HSE06 hybrid DFT run on N on O's site near the interface of amorphous Al2O3 on amorphous InGaZn4O7, 6.4 Å into the amorphous InGaZn4O7 from interface 1, at a site bonded to 1 Ga + 1 In + 2 Zn (remark: one site in one model; a metastable level; the glass itself may hold the carrier; includes a wider rearrangement of the stack; this method missed its lab check) finished: +2/-1 CTL referenced to the VBM of amorphous InGaZn4O7 = 1.48 eV, +1/0 CTL referenced to the VBM of amorphous InGaZn4O7 = 2.05 eV, (+1/0) charge transition level below the CBM of amorphous InGaZn4O7 = 0.43 eV, +1/0 CTL referenced to the VBM of amorphous Al2O3 = 1.72 eV, (+1/0) charge transition level below the CBM of amorphous Al2O3 = 3.72 eV